Simulation summary

[vdW-DF2] orthorhombic Sn3Si2C3 (Fmm2, No. 42), on the lattice of Ge3Si2C3: density of electronic states g(E) within roughly 0.2 eV on either side of the Fermi level = 0.081 states/eV per atom
[PET-OMAD-S (machine-learned potential)] tetragonal Mg4Cu3In (P4/mmm, No. 123) (remark: doubtful: it relaxed to a cell whose proportions differ from the given one's by over 8%): C44 = 51.45 GPa, ν_H = 0.316, aggregate compressional wave velocity V_P = 4.415 km s⁻¹, aggregate shear-wave velocity V_S = 2.290 km s⁻¹, elastic-constant Debye temperature T_D = 298.6 K
[r2SCAN+D3(BJ)] monoclinic MgGeP2O8 (C2/m, No. 12), -2% uniaxial strain along [001] (remark: without LO-TO splitting): highest optical phonon frequency at Γ = 1261 1/cm
[DFT (r2SCAN)] NiTi (P21/m), +1.2% shear strain between [100] and [010]: calculated band gap E_g = 0.00 eV; vs expt.: unstrained NiTi (martensite, P21/m): band gap 0 eV (metallic, no gap)